Computed values

Mo5CrSi2 (P-4m2) by r²SCAN -> magnetisation 0.073 T, spin polarisation at Fermi level 6 %
Cu2 Ga1 Rh1 (F-43m) by r²SCAN -> interband ε2 (3 eV) 8.4, interband ε2 (5 eV) 7.9
La16 Ni8 O33 (I-4) by r2SCAN+U -> electrons per atom (filled shells, La 5d) 1.2, band centre from the Fermi level (filled shells, La 5d) -3.45 eV, electrons per atom (filled shells, La 4f) 0.2, band centre from the Fermi level (filled shells, La 4f) -2.55 eV, electrons per atom (filled shells, Ni 3d) 8.1, band centre from the Fermi level (filled shells, Ni 3d) -3.73 eV
Cr1 N1 Ti1 (P4/nmm) by r²SCAN -> largest spin moment within a sphere 1.82 μB
Ge1 In1 S5 Ta1 (P-1) by r2SCAN shifted to the HSE06 gap -> refractive index at long wavelengths 2.98, electronic permittivity 8.88, refractive index at 589 nm 3.46, birefringence at long wavelengths 0.643, birefringence at 589 nm 1.259, onset of direct absorption at 1 per μm 1.31 eV
Ruddlesden-Popper K3Ni2F7 by HSE06 -> theoretical band gap 6.30 eV
Al9 Ni3 Si1 (P6_3/mmc) by r²SCAN -> mean Bader charge (Ni) -2.56 e, mean Bader charge (Al) 0.94 e, mean Bader charge (Si) -0.81 e
CaRhSiN (P4/nmm) by r²SCAN -> elastic constant (C11) 169 GPa, elastic constant (C12) 98.5 GPa, elastic constant (C13) 96.4 GPa, elastic constant (C33) 253 GPa, elastic constant (C44) 70.3 GPa, elastic constant (C66) 86.9 GPa
As2 Ba1 Cu4 (Cmmm) by r²SCAN (remark: metallic, and in good metals electrons carry most of the heat) -> bulk over shear modulus 2.56, longitudinal sound speed 3.89 km/s, transverse sound speed 1.97 km/s, mean sound speed 2.21 km/s, Debye temperature 249 K, minimum lattice thermal conductivity 0.62 W/(m K)
LaIn4 (Imma) by r²SCAN -> elastic constant (C11) 85.4 GPa, elastic constant (C12) 38.5 GPa, elastic constant (C13) 50.3 GPa, elastic constant (C22) 86.3 GPa, elastic constant (C23) 26.8 GPa, elastic constant (C33) 86.7 GPa
N2 O2 Pt1 (R-3m) by r2SCAN+rVV10 -> bulk modulus 47 GPa
Al2 Pr1 Zn2 (I4/mmm) by r²SCAN -> absorption of a small sphere in water (400 to 700 nm) 12 μm²/μm³, absorption of a small sphere in water (700 to 1350 nm) 4.8 μm²/μm³